First-principles data

Q: What does r2SCAN on r2SCAN+rVV10 geometries give for an unsupported (001) nanosheet comprising 2 cationic layers of t-ZrO<sub>2</sub> (P42/nmc) (indexed with a = 3.6 Å, b = 3.6 Å, c = 5.2 Å, coverage of 2 H<sub>2</sub>O per 26 Å² on each surface) (remark: the same calculation in r2SCAN+rVV10 missed its lab check; it may have no barrier to the lower form; only metastable)?
A: The surface energy (mean of both faces, relative to the crystal and free H2O at 0 K) is -0.03 J/m2 and the energy change from the bare film (per H2O taken up, negative if favorable) is -1.061 eV.

Q: What does GGA-PBEsol give for the band of the antisymmetric Hf-O stretch of OH bonded to two Hf (mixed with the bend of OH bonded to two Hf; symmetric Hf-O stretch of OH bonded to two Hf; 3 modes per cell) at the reacting site before the step O-H* + MoO2Cl2 → O-MoO2Cl* + HCl on hydroxylated monoclinic HfO<sub>2</sub>(001) slab carrying 7.6 bridging OH groups per square nanometer (1.1 nm² per periodic cell) (remark: not checked against measurements; less sure, as it couples to atoms that were held)?
A: The infrared intensity (per cell, field normal to the surface) is 8.8 km/mol.

Task: estimate the HSEsol result for Na on Zn's site next to Na on Zn's site in wurtzite ZnO [P63mc] (in its lowest form at each charge) (remark: not checked against measurements).
Answer: relaxation volume (charge -1, Fermi level at the valence band top) 11.3 Å³, relaxation volume (charge -1, Fermi level at the conduction band bottom) 8.9 Å³, slope of the formation energy with tensile biaxial strain in the (001) plane (charge -1, Fermi level at the valence band top) -142 meV/% and slope of the formation energy with tensile strain under uniaxial stress along [100] (charge -1, Fermi level at the valence band top) -39 meV/%

Task: estimate the TASK result for Al_Ga accompanied by added F near the interface of an a-SiO<sub>2</sub> layer on a-InGaZnO<sub>4</sub> (model #2) (6.4 angstroms inside the InGaZnO<sub>4</sub> (amorphous) from interface 1) (remark: one site in one model; the glass itself may hold the carrier; the passivant doesn't stay bonded at the defect; includes a wider rearrangement of the stack; the same calculation in HSE06 missed its lab check).
Answer: transition level above valence band of amorphous InGaZnO4 (+1/-1) 0.25 eV

Q: What does HSE06 on r2SCAN geometries give for brittle cleavage parallel to the (111) crystallographic plane of BeSe (beryllium selenide) [No. 216] (stepped fracture surface, in-plane cell vectors of 7.31 and 7.31 Å at 60° to each other) (remark: not checked against measurements; may depend on the slab's thickness)?
A: The relaxed work of separation (both faces together, for the lowest structure found in r2SCAN) is 1.566 J/m².

Task: estimate the harmonic transition-state theory on RPBE//rev-vdW-DF2 result for the surface reaction CH<sub>3</sub>CH<sub>2</sub>I_ads → CH<sub>2</sub>CH<sub>2</sub>I_ads + H_ads on Rh(111) with 3.0 × 10¹⁴ cm⁻² of preadsorbed PF<sub>3</sub> (slab cell with a surface area of 1.01 nm²) (remark: further bonds break past the saddle).
Answer: log10 of the forward rate constant in s⁻¹ (200 °C) -0.8, log10 of the forward rate constant in s⁻¹ (300 °C) 1.5 and log10 of the forward rate constant in s⁻¹ (400 °C) 3.1

Q: What does DD-PBE0 on HSE06 geometries give for an O vacancy complexed with a Zr atom occupying a La lattice site (VO–ZrLa) in hexagonal lanthanum oxide (charge 0, spin 1/2, on the O site with 4 La at a mean 2.39 Å, about Cs symmetry, nucleus: O with 1 Zr at 2.06 Å and 3 La at 2.37 to 2.46 Å, 2.06 Å from the atom with the most spin, mean of 2 alike) (remark: this charge is never the stable one)?
A: The isotropic ¹⁷O hyperfine coupling a is -1.74 MHz, the axial ¹⁷O hyperfine coupling b (A∥ = a + 2b) is -4.08 MHz and the net spin on the atom (in its Voronoi cell) is 0.054 electrons.

Q: What does PBEsol on HSE06 geometries give for interstitial Mo in wurtzite GaN [P63mc] (charge +2, spin 1, about Cs symmetry, nucleus: Ga with 4 N at 1.83 to 2.06 Å and 1 Mo at 2.43 Å, 2.43 Å from the atom with the most spin, mean of 2 alike) (remark: the isotropic part lacks core polarization)?
A: The isotropic ⁶⁹Ga hyperfine coupling a is -8.49 MHz and the axial ⁶⁹Ga hyperfine coupling b (A∥ = a + 2b) is 4.62 MHz.

Q: What does DD-PBE0 on HSE06 geometries give for an Al vacancy complexed with a Hf atom occupying an Al lattice site (VAl–HfAl) in AlN (aluminum nitride) (charge -1, spin 1/2, about C1 symmetry, nucleus: N with 4 Al at 1.88 to 1.90 Å, 2.89 Å from the atom with the most spin)?
A: The isotropic ¹⁴N hyperfine coupling a is 4.17 MHz, the axial ¹⁴N hyperfine coupling b (A∥ = a + 2b) is 1.95 MHz, the quadrupole coupling eQVzz/h of ¹⁴N is -0.05 MHz and the net spin on the atom (in its Voronoi cell) is 0.033 electrons.

Task: estimate the HSE result for a Ti atom occupying a Si lattice site complexed with a P atom occupying a C lattice site (TiSi–PC) in 4H-silicon carbide (4H polytype, charge 0, spin 1/2, on the quasi-cubic site of C and the quasi-cubic site of Si, about Cs symmetry, nucleus: Ti with 4 C at 1.97 to 2.40 Å, 1 P at 2.36 Å and 1 Si at 2.63 Å, part of the defect and with the most spin) (remark: not fully relaxed).
Answer: net spin on the atom (in its Voronoi cell) 0.720 electrons, net s spin on the atom (in its PAW sphere) 0.006 electrons, net p spin on the atom (in its PAW sphere) 0.005 electrons and net d spin on the atom (in its PAW sphere) 0.657 electrons

Task: estimate the binary-encounter-Bethe (BEB) theory on Hartree-Fock orbitals with an ωB97M-V threshold result for gaseous Co(CO)2(NO)(NH3) (name: amminedicarbonyl(nitrosyl)cobalt) (remark: not checked against measurements; its ionization threshold is unsure; Hartree-Fock's electronic state differs from DFT's, so it's rougher; spin-contaminated).
Answer: electron-impact ionization rate coefficient (Maxwellian electrons, kT = 2 eV) 7.2e-16 m³/s, electron-impact ionization rate coefficient (Maxwellian electrons, kT = 3 eV) 3.5e-15 m³/s, electron-impact ionization rate coefficient (Maxwellian electrons, kT = 5 eV) 1.7e-14 m³/s and electron-impact ionization rate coefficient (Maxwellian electrons, kT = 10 eV) 8e-14 m³/s

Task: estimate the r²SCAN result for brittle cleavage parallel to the (101) crystallographic plane of ZrSi<sub>2</sub> (zirconium disilicide) [No. 63] (C49, c < a < b, split within one atomic plane, Si-terminated on one side and Zr plus Si terminated on the other) (remark: this cut was chosen for its relaxed work, and a flat one may break fewer bonds).
Answer: rigid separation energy (at a rigid opening of 1.05 Å) 2.164 J/m², rigid separation energy (at a rigid opening of 1.4 Å) 2.719 J/m², rigid separation energy (at a rigid opening of 1.9 Å) 3.229 J/m², rigid separation energy (at a rigid opening of 2.6 Å) 3.608 J/m², rigid separation energy (at a rigid opening of 3.6 Å) 3.818 J/m² and rigid separation energy (rigidly separated, far apart) 3.910 J/m²

Q: What does r²SCAN give for a freestanding (001) thin film (t = 1.05 nm) of Ni<sub>2</sub>Si (dinickel silicide) [No. 62] (18-atomic-layer slab, Ni-terminated on both sides, unrelaxed spacing of 0.64 Å to the subsurface Si layer)?
A: The density of states at the Fermi level is 0.436 states/(eV atom).

Task: estimate the r²SCAN result for an In atom (with a share of the trapped electrons; neighbours O at 2.16, 2.16, 2.29 and 2.34 Å; nearest metal In at 3.08 Å; 2.77 Å from the defect) at interstitial H (charge -1; as a hydroxyl; nearest metals Zn at 2.3 Å, In at 2.5 Å, In at 2.7 Å, In at 2.8 Å and In at 2.9 Å) in amorphous In-Zn oxide (In:Zn = 2:1) (remark: such values missed their lab check, which had only other elements; a learned potential made the glass; it may ionize in a larger cell; metals trap two of the electrons, and in HSE06 such forms are almost never as stable as charge +1; the sign means little, as η is near 1).
Answer: quadrupole coupling C_Q of ¹¹⁵In 219 MHz and field-gradient asymmetry η 0.81

Q: What does PBEsol ΔSCF on r2SCAN+rVV10 geometries give for an O atom (in C5H14OSbSiTe; bonded to C and Sb; accepting an H bond from O) of the adsorbed product of the step O-Sb(OEt)2* + Te(SiMe3)2 → O-Sb(OEt)(Te(SiMe3))* + SiMe3(OEt) (earlier: Sb(OEt)3 binds at O-H and loses OEt as EtOH) on α-cristobalite SiO2(101) with 4.9 single silanols per nm² (coverage 0.61 per nm²) (remark: not checked against measurements; the product may have lower forms; less sure, as electrons probably drifted into a level that the hole pulls down)?
A: The core-level O 1s binding-energy shift (relative to O bonded to C and Sb in gaseous Sb(OEt)3) is 0.19 eV.

Task: estimate the r²SCAN result for a Hf atom occupying an Al lattice site complexed with a Cl atom occupying an O lattice site (HfAl–ClO) in corundum (alumina) (ground-state configuration in each charge state) (remark: the pair may not be bound; not checked against measurements).
Answer: transition level above valence band (+2/+1) 5.26 eV, pressure coefficient of the transition level's height above the valence band (+2/+1) 3 meV/GPa and pressure coefficient of the transition level's depth below the conduction band (+2/+1) 46 meV/GPa

Task: estimate the LAK on r2SCAN geometries result for an O atom (bonded to 2 In and 1 Zn; to 3 In and 2 Zn without the defect; 3.03 Å from the defect) at an O vacancy (charge +2; the missing O was bonded to 2 In and 1 Zn; nearest metals In at 2.3 Å, Zn at 2.4 Å, In at 2.6 Å, Zn at 2.9 Å and In at 3.1 Å) in In-Ga-Zn oxide (amorphous, 4:1:1 metal atomic ratio) (remark: such values missed their lab check; a learned potential made the glass).
Answer: quadrupole coupling C_Q of ¹⁷O -2.67 MHz

Q: What does r²SCAN give for W impurity at the fcc-Cu Σ13(431)[-111] STGB (solute coverage of one atom per 0.98 nm²) (remark: not checked against measurements)?
A: The free-surface segregation energy from a substitutional site in bulk Cu (negative if bound) (solute at its most stable site on either fracture surface) is -0.43 eV.

Task: estimate the r2SCAN with semicore states result for an O atom (bonded to 2 In and 2 Zn at 2.00 to 2.24 Å) in a-In-Zn-O (cation ratio In:Zn = 1:1) (quenched sample no. 6, free of defects) (remark: such values missed their lab check; a learned potential made the glass; the sign means little, as η is near 1).
Answer: quadrupole coupling C_Q of ¹⁷O -2.25 MHz

Task: estimate the r²SCAN result for an In atom (bonded to 6 O; 2.95 Å from the defect) at interstitial H (charge +1; as a hydroxyl; nearest metals In at 2.5 Å, In at 2.6 Å, In at 2.7 Å, In at 2.8 Å and Zn at 2.9 Å) in a-In-Zn-O (cation ratio In:Zn = 5:1) (remark: not checked against measurements; a learned potential made the glass; without the cell's charged background, about 0.2 eV higher per unit of positive charge; with the core hole its sign may differ).
Answer: initial-state In 1s binding-energy shift (relative to its element's mean in the defect-free film) -0.10 eV and initial-state In 1s binding-energy shift (relative to the same atom without the defect) 0.23 eV

Q: What does r2SCAN ΔSCF on r2SCAN+rVV10 geometries give for a C atom (bonded to O and Co; one of 2 alike) of intact adsorbed CoCp(CO)2 on pristine anatase TiO<sub>2</sub>(101) (coverage = 0.86/nm2) (remark: not checked against measurements; less sure, as electrons probably drifted into a level that the hole pulls down)?
A: The core-level C 1s binding-energy shift (relative to C bonded to O and Co in gaseous CoCp(CO)2) is -0.12 eV and the final-state (screening) part of the C 1s shift (relative to C bonded to O and Co in gaseous CoCp(CO)2) is -0.98 eV.

Q: What does optB88-vdW//rev-vdW-DF2 give for the reaction 5 Mo(C<sub>6</sub>H<sub>6</sub>)<sub>2</sub>(g) + 3/2 Si<sub>2</sub>H<sub>6</sub>(g) → Mo<sub>5</sub>Si<sub>3</sub>(s) + 10 C<sub>6</sub>H<sub>6</sub>(g) + 9/2 H<sub>2</sub>(g) (remark: this method missed its lab check, putting depositions too far uphill)?
A: The electronic reaction energy is -11.07 eV, the reaction free energy with each gas at 1 bar (200 °C) is -16.38 eV, the reaction free energy with each gas at 1 bar (300 °C) is -17.46 eV and the reaction free energy with each gas at 1 bar (400 °C) is -18.53 eV.

Q: What does HSE06-D3(BJ) on r2SCAN+rVV10 geometries give for a P-stacked heterobilayer of GaSe-structured AlSe over HfSe<sub>2</sub> with the AbC BccB stacking sequence (anion positions in capital letters, lowest plane first, strained to remove the lattice mismatch) (remark: not checked against measurements)?
A: The electrostatic potential step (vacuum above minus below) is 5.8 mV.

Task: estimate the r2SCAN ΔSCF on r2SCAN+rVV10 geometries result for a C atom (in C3H7O; bonded to H, O and 2 C) of reacted iPrOH (split into C3H7O (on Si) and H (on N)) on clean (0001) surface of β-Si<sub>3</sub>N<sub>4</sub> (coverage = 0.67/nm2) (remark: its lab check passed, but had no case like this; the surface is metastable, as it has a lower form; other products may be lower).
Answer: core-level C 1s binding energy (from the vacuum level of the adsorbate-free surface, calibrated to one measured line) 291.55 eV